DFT-r2SCAN predicts that In$_{8}$MgSr$_{2}$ (P4/mmm) has a cell volume per atom of 28 Å³ per atom.
DFT-r2SCAN predicts that Bi3ReO8 (I213) has an energy above the convex hull of 0.0 meV per atom, a cohesion energy of 4.63 eV/atom, a theoretical density of 8.05 g/cm^3 and a formation enthalpy with spin-orbit coupling of -1.418 eV/atom.